First-principles data

crystal, symmetry, system, functional, result
WGe, P-6m2, -, PET-OMat-S (machine-learned potential), ΔE_f 0.24 eV per atom
Sb2Te2Se, -, "sheet, +4% biaxial strain in its plane", PBEsol, strain energy 12.35 meV per atom; mean in-plane stress (σ_xx + σ_yy)/2 (negative in compression) 1.158 N/m